{"compound": "MgCoGe", "space_group": "P4/nmm", "method": "optPBE-vdW", "atomic volume [Å³/atom]": 15.6}
{"compound": "PRbZn", "space_group": "P-6m2, no. 187", "method": "PBEsol", "atomic volume [Å³/atom]": 25.5}
{"compound": "AsIn4P2Sb", "space_group": "P3m1, no. 156", "system": "-2% biaxial strain in the (0001) plane", "method": "PBEsol", "atomic volume [Å³/atom]": 27.5}
{"compound": "In2AlGaB2Sb6", "space_group": "P1", "method": "PBEsol", "atomic volume [Å³/atom]": 26.3}
{"compound": "LaScPt2Zn", "space_group": "I-4m2", "method": "AM05", "atomic volume [Å³/atom]": 20.3}
{"compound": "Al2CuTi2", "space_group": "I4mm, no. 107", "method": "r2SCAN", "atomic volume [Å³/atom]": 15.0}
{"compound": "OSe3Sr4", "space_group": "R-3m, no. 166", "method": "r2SCAN+D3(BJ)", "atomic volume [Å³/atom]": 26.5}
{"compound": "Ag2HfPd6Zr3", "space_group": "I4mm, no. 107", "method": "PBEsol", "atomic volume [Å³/atom]": 17.1}
{"compound": "CdMgS4Zn2", "space_group": "P-42m, no. 111", "method": "LDA", "atomic volume [Å³/atom]": 20.7}
{"compound": "TiV4W", "space_group": "F-43m, no. 216", "method": "r2SCAN", "atomic volume [Å³/atom]": 14.3}
{"compound": "InPdTi", "space_group": "Cmcm, no. 63", "method": "MACE-MPA-0 (machine-learned potential)", "atomic volume [Å³/atom]": 17.5}
{"compound": "Al3Mo3NbTa2Ti3", "space_group": "Cmm2, no. 35", "method": "PBEsol", "atomic volume [Å³/atom]": 16.0}
{"compound": "InGaAlSb3", "space_group": "C2221", "method": "PBEsol", "atomic volume [Å³/atom]": 30.6}
{"compound": "Ni4RhTa", "space_group": "F-43m, no. 216", "system": "+1.5% biaxial strain in the (001) plane", "method": "r2SCAN+rVV10", "atomic volume [Å³/atom]": 12.0}
{"compound": "Al2As3In2P", "space_group": "P-4m2, no. 115", "system": "+1% biaxial strain in the (110) plane", "method": "PBEsol", "atomic volume [Å³/atom]": 25.0}
{"compound": "CaCsSb", "space_group": "P4/nmm, no. 129", "method": "PBEsol", "atomic volume [Å³/atom]": 41.9}